Computed values

| Crystal | Space group | System | Theory | Relative DMFT spectral weight of the magnetic ions at the poorer gap edge (taken as 0 for no gap or a gap set by a wide band) [%] | Average long-lived magnetic moment of the Mn atoms from DMFT [μ_B] |
|---|---|---|---|---|---|
| MnB2O4 | P21 | double counting: following, kelvin: 600 | PBEsol+DMFT at 600 K | 0.0 | 4.9 |